First-principles data

## ThZr2O6 [C2/m, #12]
PBEsol results
Debye temperature derived from elastic moduli: 402.6 K

## CsCaBr2I [Pmma, #51]
PBE results
Debye temperature derived from elastic moduli: 153.8 K

## MgZn5O6 [R3, #146]
PBEsol results
Debye temperature derived from elastic moduli: 409.9 K

## ZnMnTe2 [C2/m, #12]
MACE-MPA-0 (machine-learned potential) results
Debye temperature derived from elastic moduli: 220.9 K

## Mn3B [Cmcm, #63]
PBE results
remark: doubtful
Debye temperature derived from elastic moduli: 702.1 K

## Ag2BaMgP2O8 [P-3m1, #164]
PBEsol results
Debye temperature derived from elastic moduli: 366.6 K

## ordered AlAs0.5Sb0.5 [P3m1, #156]
revPBE results
Debye temperature derived from elastic moduli: 318.7 K

## SnSi11 [C2, #5]
PET-OMat-S (machine-learned potential) results
Debye temperature derived from elastic moduli: 529.5 K

## chalcopyrite LiGaSe2
PBE results
Debye temperature derived from elastic moduli: 242.2 K

## YBi2O4Cl [P4/mmm, #123]
r2SCAN results
Debye temperature derived from elastic moduli: 302.8 K

## ordered Si0.5Sn0.5 [P63mc, #186]
LDA results
Debye temperature derived from elastic moduli: 321.0 K

## InBP2 [P-4m2, #115]
PBE results
Debye temperature derived from elastic moduli: 449.7 K

## GaAl2AsSb2 [Imm2, #44]
PET-OMat-S (machine-learned potential) results
Debye temperature derived from elastic moduli: 289.9 K

## B2Te5 [I4/m, #87]
PBE results
Debye temperature derived from elastic moduli: 195.0 K

## CaPbF4 [R-3m]
PBEsol results
Debye temperature derived from elastic moduli: 297.2 K

## ordered AlP0.25As0.5Sb0.25 [Cm, #8]
PET-OMAD-S (machine-learned potential) results
Debye temperature derived from elastic moduli: 354.5 K

## PtGeSeTe [P4/mmm, #123]
PBEsol results
Debye temperature derived from elastic moduli: 260.7 K

## ordered Si0.5Ge0.5 [R-3m, #166]
PBE results
Debye temperature derived from elastic moduli: 448.4 K

## Ba2SiN2Cl2 [C2/m]
r2SCAN+rVV10 results
Debye temperature derived from elastic moduli: 209.3 K

## ordered Sn0.5Si0.5O2 [P21212, #18]
PBEsol results
Debye temperature derived from elastic moduli: 691.3 K

## ordered ZnS0.2Se0.6Te0.2 [Imm2, #44]
PBE results
Debye temperature derived from elastic moduli: 266.9 K

## Ca3SiSe [Imma, #74]
r2SCAN results
Debye temperature derived from elastic moduli: 252.5 K

## ordered GaTe0.5S0.5 [R-3m, #166]
PBEsol results
Debye temperature derived from elastic moduli: 229.9 K

## SnGe2Si3N8 [Pm]
PET-MAD-S 1.6 (machine-learned potential) results
Debye temperature derived from elastic moduli: 631.8 K